At the r²SCAN ΔSCF on r²SCAN+rVV10 geometries level, a Si atom (bonded to 3 O and C) of intact adsorbed (3-aminopropyl)triethoxysilane on clean Cu(111) surface (coverage 0.67 per nm²) (remark: not checked against measurements) shows an initial-state part of the Si 2p3/2 shift (relative to Si bonded to 3 O and C in gaseous APTES, after adding the adsorbate-free surface's work function) of 1.29 eV.